BaNi2Si (10-10) surface (space group P6_3/mmc), t_film = 13.9 Å / r²SCAN / surface energy per unit area: 1.3 J/m2
VNi, (110) film, about 9 Å thick ({100} on the underlying cubic axes), with Co for the outermost Ni / HSE / electronic density of states near the Fermi level (within about 0.2 eV): 0.833 states/eV per atom
In5Al2As6Sb (space group Cm), neutral interstitial hydrogen atom, 28-atom supercell / HSE / calculated largest gap near EF: 0.638 eV / calculated energy gap between occupied and unoccupied states: 0.000 eV
RbAuI4O12 (space group C2), iodine-site molybdenum (site 1 of 2), 1/8 substitution / r²SCAN / net spin magnetic moment per cell: 1.001 μ_B / maximum site-projected spin moment: 0.434 μ_B